Formula & System & Method & Remark & Result \\
\hline
W(110) (clean surface) & surface W atom (bonded to H and 10 W, and to Si of the adsorbate; 0.1 Å above the adsorbate-free surface's top heavy atom; one of 2 alike) beside the adsorbed product of the step SiH3(NiPr2) → SiH3* + NiPr2*, coverage 0.88 per nm² & PBEsol ΔSCF on r2SCAN+rVV10 geometries & its lab check passed, but had no case like this; the product may have lower forms & W 4f7/2 BE (vs. E_F, one-point calibration to experiment) 31.11 eV; ΔBE(W 4f7/2) vs. the substrate peak -0.28 eV \\
OH-terminated MgO(111) with a bridging OH density of 13.1 nm⁻² & W atom (in F5W; bonded to 5 F, and to O of the surface) of reacted WF6 (split into F5OW (with O from the slab, with no bond to the surface) and F (on Mg)), coverage 1.09 per nm² & HSE06 ΔSCF on r2SCAN+rVV10 geometries & its lab check passed, but had no case like this; its calibration, in a metal, may not carry over; other products may be lower; less sure, as electrons probably drifted into a level that the hole pulls down; less sure for a transition metal in a compound & W 4f7/2 binding energy (referenced to the vacuum level of the adsorbate-free surface, calibrated to one measured line) 40.26 eV \\